vdW-DF-cx predicts that MnPt$_{8}$ (space group I4/mmm) ([100], [001] shear strain component = +4.5%) has a density of states within about 0.2 eV of the Fermi energy of 1.222 states/eV per atom, a spin polarisation near the Fermi level of 25.23 % and a largest local spin magnetic moment μ$_{spin}$ of 3.733 Bohr magnetons.
HSEsol+SOC gives Hf3In (space group Pm-3n) (at 6 GPa) a density of states within about 0.2 eV of the Fermi energy of 0.654 states/eV per atom.
WC predicts that L21 TaNi$_{2}$Al has a density of states within about 0.2 eV of the Fermi energy of 0.583 states/eV per atom and an average band velocity magnitude at E$_{F}$ of 3.643 10⁵ m/s.
TM gives Co$_{7}$In (space group Fm$\bar{3}$m) (same cell size and shape as Rh$_{7}$In) a density of states within about 0.2 eV of the Fermi energy of 1.092 states/eV per atom, a spin polarisation near the Fermi level of -66.40 % and a largest local spin magnetic moment μ$_{spin}$ of 1.886 Bohr magnetons.
rVV10+SOC gives VPt$_{2}$S$_{3}$Se$_{3}$ (space group P3m1) a density of states within about 0.2 eV of the Fermi energy of 0.313 states/eV per atom, a largest local spin magnetic moment μ$_{spin}$ of 1.332 Bohr magnetons and a largest single-atom μ$_{orb}$ (magnitude) of 0.037 Bohr magnetons.
AM05 gives Ti$_{2}$NbCN$_{2}$ (space group Imm2) a density of states within about 0.2 eV of the Fermi energy of 0.372 states/eV per atom.
MS-B86bl gives HfMnAu$_{4}$ (space group P4/mmm) a density of states within about 0.2 eV of the Fermi energy of 0.353 states/eV per atom, a spin polarisation near the Fermi level of 19.77 % and a largest local spin magnetic moment μ$_{spin}$ of 4.130 Bohr magnetons.
HISS+SOC gives Ta2ZrWC3 (space group R3m) a density of states within about 0.2 eV of the Fermi energy of 0.238 states/eV per atom.
mBEEF predicts that HfZrMo$_{2}$Ge$_{2}$ (space group I4mm) has a density of states within about 0.2 eV of the Fermi energy of 0.490 states/eV per atom.
DFT (PBEsol) predicts that Si5C (space group P3m1) (-1.6% biaxial strain in the (0001) plane) has a density of states within about 0.2 eV of the Fermi energy of 0.170 states/eV per atom, an energy relative to the unstrained structure of 4.937 meV/atom and an avg. in-plane stress (+ = tension) of -3.004 GPa.
r2SCAN meta-GGA gives NaCl-type GaSb a density of states within about 0.2 eV of the Fermi energy of 0.549 states/eV per atom, an average band velocity magnitude at E$_{F}$ of 11.59 10⁵ m/s and an E − E$_{ZB}$ of 298.8 meV/atom.
HSE12s predicts that W2PtPd3 (space group Pmm2) has a density of states within about 0.2 eV of the Fermi energy of 0.414 states/eV per atom.
r2SCAN meta-GGA gives Mg$_{3}$Ir$_{2}$Ag (space group P4/mmm) a density of states within about 0.2 eV of the Fermi energy of 0.292 states/eV per atom, a ħω_p (directional average) of 5.649 eV, a free-carrier plasma energy in the ab plane of 5.699 eV, a bare c-axis plasma frequency ω$_{p}$,c of 5.548 eV, a direction-averaged ρλ of 13.09 10⁻¹⁶ Ω m² and a resistivity–mean free path product in the basal plane of 12.48 10⁻¹⁶ Ω m².
DFT (PBEsol) gives Sn$_{2}$AsI (space group R$\bar{3}$m) (same cell size and shape as Pb$_{2}$AsI) a density of states within about 0.2 eV of the Fermi energy of 0.117 states/eV per atom.
HSEsol predicts that Ti3Zn2Sn (space group P4/mmm) has a density of states within about 0.2 eV of the Fermi energy of 0.607 states/eV per atom.
r2SCAN meta-GGA gives AgCu$_{2}$Pt (space group Ama2) a density of states within about 0.2 eV of the Fermi energy of 0.321 states/eV per atom.
optB88-vdW gives TaGeSi (space group C2/c) a density of states within about 0.2 eV of the Fermi energy of 0.314 states/eV per atom.
AM05 predicts that Co$_{4}$Ga$_{3}$Ge (space group P4/mmm) has a density of states within about 0.2 eV of the Fermi energy of 0.600 states/eV per atom, a spin polarisation near the Fermi level of 29.45 % and a largest local spin magnetic moment μ$_{spin}$ of 0.541 Bohr magnetons.
MS-B86bl gives V5Ga (space group Cmmm) a density of states within about 0.2 eV of the Fermi energy of 1.030 states/eV per atom.
DFT-LDA predicts that MoVS$_{2}$Se$_{2}$ (space group P$\bar{6}$m2) has a density of states within about 0.2 eV of the Fermi energy of 0.539 states/eV per atom, a spin polarisation near the Fermi level of -27.46 % and a largest local spin magnetic moment μ$_{spin}$ of 0.475 Bohr magnetons.
HSE06 hybrid DFT predicts that hcp Ru (space group P63/mmc) has a density of states within about 0.2 eV of the Fermi energy of 0.623 states/eV per atom and an average band velocity magnitude at E$_{F}$ of 8.241 10⁵ m/s.
BEEF-vdW predicts that Sn$_{3}$Ge$_{4}$C (space group P3m1) (P = 6 GPa) has a density of states within about 0.2 eV of the Fermi energy of 0.123 states/eV per atom.
r2SCAN+rVV10 predicts that SnN (space group P$\bar{6}$2m) has a density of states within about 0.2 eV of the Fermi energy of 0.136 states/eV per atom.
MS2 gives ScHf3Ta2 (space group P-62m) a density of states within about 0.2 eV of the Fermi energy of 1.192 states/eV per atom.
DFT (PBEsol) predicts that InGaSe$_{2}$ (space group R3m) (same cell size and shape as InAlSe$_{2}$) has a density of states within about 0.2 eV of the Fermi energy of 0.221 states/eV per atom and an average band velocity magnitude at E$_{F}$ of 5.850 10⁵ m/s.
DFT (PBEsol) predicts that In$_{2}$Au$_{4}$AsBi (space group I4/mmm) (remark: doubtful) has a density of states within about 0.2 eV of the Fermi energy of 0.473 states/eV per atom.
HSE06 hybrid DFT predicts that YZn$_{3}$Al$_{4}$ (space group P4/mmm) has a density of states within about 0.2 eV of the Fermi energy of 0.146 states/eV per atom.
SOGGA11 predicts that Cu$_{3}$Zn (space group P4/mmm) has a density of states within about 0.2 eV of the Fermi energy of 0.317 states/eV per atom, an average band velocity magnitude at E$_{F}$ of 9.221 10⁵ m/s, a ħω_p (directional average) of 8.284 eV, a free-carrier plasma energy in the ab plane of 8.324 eV, a bare c-axis plasma frequency ω$_{p}$,c of 8.205 eV and a direction-averaged ρλ of 7.689 10⁻¹⁶ Ω m².
DFT-LDA gives Ti$_{2}$InC (space group R3m) a density of states within about 0.2 eV of the Fermi energy of 0.337 states/eV per atom and an average band velocity magnitude at E$_{F}$ of 4.129 10⁵ m/s.
OFR2 gives Sc4BiTe4 (space group C2/m) a density of states within about 0.2 eV of the Fermi energy of 0.382 states/eV per atom.
MS1 gives Ti$_{2}$TaS$_{5}$Se (space group P3m1) (P = 1.5 GPa) a density of states within about 0.2 eV of the Fermi energy of 0.301 states/eV per atom.
AM05 predicts that Nb$_{2}$Ru$_{2}$CN$_{3}$ (space group P2/m) has a density of states within about 0.2 eV of the Fermi energy of 0.439 states/eV per atom.